formula; space group; theory; result
Sc4NiPdCu2; R-3m; r²SCAN; "bare Drude plasma energy 5.45 eV; smallest principal value of unscreened ħω_p 5.35 eV; lowest plasmon energy 12.91 eV; plasmonic FOM (−Re ε/Im ε) at 633 nm 0.31; solar absorptance of an opaque sample 40 %; visible light transmission (VLT) through a 10 nm film 51 %"
orthorhombic BaCuO₂; Cmcm; r²SCAN; "largest on-site spin moment (sphere-integrated) 0.57 Bohr magnetons; relative energy of the lowest-lying non-altermagnetic spin structure (lowest altermagnet taken as zero) -20 meV per magnetic atom"